First-principles data

* Fr4Au4Se3S (Imm2): r2SCAN meta-GGA average nearest-neighbor distance around S (CN = 2) 2.320 Å
* Pt2Si2S3O3 (Cm): r²SCAN+rVV10 average nearest-neighbor distance around S (CN = 2) 2.174 Å, average nearest-neighbor distance around O (CN = 2) 1.825 Å
* NaLi3Be2Te2S2 (Cm): HSE06 hybrid DFT average nearest-neighbor distance around S (CN = 2) 2.087 Å, average nearest-neighbor distance around Te (CN = 2) 2.527 Å
* Rb4Au4Se3S (Imm2): r2SCAN meta-GGA (remark: doubtful: two programs disagree under PBEsol) average nearest-neighbor distance around S (CN = 2) 2.321 Å
* W2SnSe4STe (Cm): r²SCAN+rVV10 average nearest-neighbor distance around S (CN = 2) 2.397 Å, average nearest-neighbor distance around Se (CN = 2) 2.584 Å
* Ra2Mg4Se5S (C2): HSE06 hybrid DFT average nearest-neighbor distance around S (CN = 2) 2.527 Å, average nearest-neighbor distance around Se (CN = 2) 2.611 Å